Computed values

Y<sub>6</sub>P<sub>5</sub>As(0 1 0) surface (C2/m), film 6.0 angstroms in thickness | HSE06 hybrid DFT | workfunction: 3.8 eV
Mg6Ag2Ga (P-3m1) | r2SCAN meta-GGA | unit cell dimension a: 4.781 Å | cell length c: 8.838 Å
Pb<sub>2</sub>SnBr<sub>6</sub> (R-3m), neutral V<sub>Sn</sub>, supercell of 36 atoms | DFT-LDA (remark: doubtful) | theoretical largest eigenvalue gap in the neighborhood of the Fermi level: 0.971 eV
Sn<sub>4</sub>PtS<sub>5</sub>Se<sub>5</sub> (Cm) | rSCAN (remark: doubtful: it includes the strain energy of another functional's geometry) | enthalpy of formation: -0.5 eV/atom